First-principles data

r2SCAN+rVV10 predicts that In3BiSe [P2_1/m, #11] has a V_zz at the Bi nucleus of 25.5 ×10²¹ V/m², a Bi quadrupolar asymmetry parameter η_Q of 0.11, an unsigned quadrupole coupling constant (QCC) of Bi of 260 MHz, a maximum bismuth nuclear quadrupole resonance (NQR) frequency of 43.4 MHz, a V_zz at the Se nucleus of 12.9 ×10²¹ V/m² and a Se quadrupolar asymmetry parameter η_Q of 0.95.

r2SCAN with HSE06 band edges predicts that Nb_i in Ba2Nb2O7 [Cmc2_1, #36] (remark: further charges may be stable) has a (+5/+4) level relative to the valence band maximum of 3.68 eV, a (+5/+4) level's depth below the conduction band minimum of 0.58 eV, a (+4/+3) level relative to the valence band maximum of 3.72 eV and a (+4/+3) level's depth below the conduction band minimum of 0.53 eV.